DFT results

* monoclinic Sn4Ni2Co (C2/m, No. 12), (110) face, 3.8 Å film: WC (remark: doubtful) net magnetic moment 0.29 μB per atom
* CoAg2Cu3 (P-3m1), (11-20) surface, 8.0 Å film: r2SCAN net magnetic moment 0.32 μB per atom
* Ga2ZnV, (100)-oriented slab, about 9 Å thick, with Nb for the outermost V: PBEsol net magnetic moment 0.03 μB per atom
* Cr4Fe (C2/m): TM net magnetic moment 0.38 μB per atom
* tetragonal Fe4YbGe2 (P4_2/mnm, No. 136), (001) face, 9.4 Å film: r2SCAN (remark: 4f moments left out) net magnetic moment 1.42 μB per atom
* GdFeO3-type MnBiO3, (100) face, 8.4 Å film: HISS net magnetic moment 0.80 μB per atom
* orthorhombic Ni5Pt6Si (Cmmm, No. 65), (010) face, 5.8 Å film: LDA net magnetic moment 0.33 μB per atom
* tetragonal Al5CoRu4 (P4/mmm, No. 123), (110) face, 4.2 Å film: PBEsol net magnetic moment 0.22 μB per atom